DFT results

Formula	Case	Theory	Remark	Quadrupole coupling C_Q of ⁷¹Ga [MHz]
low-density amorphous structure of InGaZnO4 at 5.53 grams per cubic centimetre	Ga atom (bonded to 4 O; 3.61 Å from the defect) at interstitial H (charge -1; as a hydroxyl; nearest metals Zn at 2.4 Å, Zn at 2.6 Å, In at 2.8 Å, Zn at 3.2 Å and In at 3.3 Å)	LAK on r2SCAN geometries	such values missed their lab check; a learned potential made the glass; metals trap two of the electrons, and in HSE06 such forms are almost never as stable as charge +1	-24.0
glassy Ga2O3	Ga atom (bonded to 4 O; 3.28 Å from the defect) at an O vacancy holding one H (charge -1; as H on metal; the missing O was bonded to 3 Ga; nearest metals Ga at 1.1 Å, Ga at 1.6 Å, Ga at 2.5 Å, Ga at 3.1 Å and Ga at 3.4 Å)	HSE06 on r2SCAN geometries	such values missed their lab check; a learned potential made the glass; metals trap two of the electrons, and in HSE06 such forms are almost never as stable as charge +1	23.8